Simulation summary

At the PBEsol level, a (010) slab of TlF (thickness ≈ 9 Å, In substituted for the outermost Tl) shows a mean distance to the closest neighbouring atom of 2.333 Å, an out-of-plane distance between the outermost atoms of 5.999 Å and a distance from a substituted site to the nearest host atom in the film of 2.246 Å.

According to HSE06, the (100) surface of CaRhBi in Pnma (3.6 Å film) (remark: doubtful: this k-mesh is coarse for a metal) has a conduction band minimum below the vacuum level of 3.23 eV.